First-principles data

DD-PBE0 on HSE06 geometries run on sapphire (Al2O3), Be-for-Al substitution, charge +2, spin 3/2, about C3 symmetry, nucleus: Al with 6 O at 1.83 to 2.00 Å, 1.9 Å from the atom with the most spin, mean of 3 alike finished: ²⁷Al nuclear quadrupole coupling constant (NQCC) = -2.78 MHz, spin density integrated over the atom's Voronoi cell = -0.009 electrons
DD-PBE0 on HSE06 geometries run on w-AlN, Zn-for-Al substitution complexed with a Be-for-Al substitution, charge -1, spin 1/2, about Cs symmetry, nucleus: Al with 4 N at 1.87 to 1.90 Å, 1.9 Å from the atom with the most spin, mean of 2 alike finished: ²⁷Al nuclear quadrupole coupling constant (NQCC) = 3.58 MHz, spin density integrated over the atom's Voronoi cell = -0.001 electrons